formula & symmetry & case & method & result \\
\hline
rhombohedral Sc₄AgCu₂Zn & R-3m, No. 166 & neutral point defect V_{Zn}, 32-atom cell & PBEsol & density of states within about 0.4 eV of the Fermi level 0.946 states/eV per atom \\
(100)-oriented tetragonal Tl₂PtCl₅Br surface & I4mm, No. 107 & 6.9 Å film & HISS & computed band gap 3.50 eV \\